orthorhombic BaPtBi3 (010) [Pmn21], 6.5 Å film by vdW-DF3-opt2 => calculated band gap 0.00 eV
Y4Zr3O12 [P-1] by r²SCANh => calculated band gap 5.58 eV